First-principles data

a Si vacancy near the interface of SiO2 on the polar faces of 4H-SiC (model 4) (3.8 Å into the 4H-SiC from interface 2, the C face, (000-1), of 4H-SiC against SiO2, at a site bonded to 4 C) was studied in HISS (remark: one site in one model; the defect moves or rebonds away from this site; the same calculation in HSE06 missed its lab check), where its transition level above valence band of 4H-SiC (+2/+1) equals 1.45 eV, its transition level above valence band of 4H-SiC (+1/0) equals 2.23 eV and its transition level above valence band of 4H-SiC (0/-1) equals 2.03 eV.